Computed values

HfO2 + 3.12 at.% Mg + 3.12 at.% Mo (cation basis), orthorhombic Pbca, antipolar, stress-free, one quasi-random Hf30MgMoO64 cell / LDA (remark: not checked against measurements) / energy relative to the polar Pca21 phase -19.0 meV per formula unit